First-principles data

Formula & Symmetry & Method & Computed E_g^dir − E_g (DD-RSH-CAM) [eV] \\
\hline
tetragonal AlHg2AgSe4 & I-42m, tetragonal & DD-RSH-CAM with spin-orbit coupling & 0.00 \\
AgZnGaTe3 & I-42d & DD-RSH-CAM with spin-orbit coupling & 0.00 \\
tetragonal TiSrN2 & P4/nmm, tetragonal & DD-RSH-CAM with spin-orbit coupling & 0.02 \\
monoclinic WTeO6 & P21/c, monoclinic & DD-RSH-CAM with spin-orbit coupling & 0.02 \\